Simulation summary

α-quartz SiO2 in P3221, S on O's site next to interstitial F | HSE06 hybrid DFT (remark: F_i can rearrange into a lower defect) | pairing energy (EF at midgap, positive = bound): 0.45 eV | pairing energy (EF at the CBM, positive = bound): 0.45 eV | pairing energy (neutral pair from neutral constituents, positive = bound): 2.11 eV
CaFeF5 in P21/c, (10-4) surface, ending in 2 F over CaFeF | r2SCAN+U | surface energy per unit area: 0.52 J/m2
anhydrite II (anhydrous calcium sulfate), (0 1 0) face, top layer 2 O, then CaS | r2SCAN meta-GGA | surface relaxation Δz of the outer O atoms (relative to the slab center, outward positive): -0.05 Å
(1 1 -1) zirconium nitride fluoride surface in P21/c, top layer F, then N | r2SCAN meta-GGA | scalar surface stress ½ Tr f (positive if tensile): 2.5 N/m
MgTe2O5 in Pbcn, F-on-O substitution (F_O), Wyckoff 8d, x = 0.19, y = 0.21, z = 0.18, optimal growth conditions for forming this defect | r2SCAN with HSE06 band edges | formation energy for EF in the middle of the band gap: 1.22 eV
MoO3 in Pna21, (110) surface, ending in half a plane of O over half a plane of O and Mo2O3, from the bulk band edges | HSE06 hybrid DFT | IP: 8.78 eV [experimental value: MoO3 (Pnma): ionisation energy = 9.5 eV]
Ca2AuSb in Fm-3m, vacancy on the Ca sublattice (V_Ca) | r2SCAN+rVV10 with HSE06 band edges | (0/1−) CTL above the VBM: 0.00 eV | (0/1−) CTL below the CBM: 0.36 eV | (1−/2−) CTL above the VBM: 0.00 eV | (1−/2−) CTL below the CBM: 0.35 eV
(0 1 0) SrCaCrF7 surface in Pnma, top layer F, then F and SrCaCrF3, from the bulk band edges | r2SCAN+U | electron affinity χ: 3.15 eV